Computed values

a free-standing (001) film of 6 cation layers cut from monoclinic (P21/c) ZrO2, with 1 HCl taken up on each face per 27 Å² cell; r2SCAN+rVV10 (remark: not checked against measurements; sensitive to the arrangement of H); spacing between cation layers 1 and 2 (counted from the face with the higher vacuum level) 2.574 Å; spacing between cation layers 2 and 3 (counted from the face with the higher vacuum level) 2.603 Å; spacing between cation layers 3 and 4 (counted from the face with the higher vacuum level) 2.600 Å; spacing between cation layers 4 and 5 (counted from the face with the higher vacuum level) 2.601 Å; spacing between cation layers 5 and 6 (counted from the face with the higher vacuum level) 2.573 Å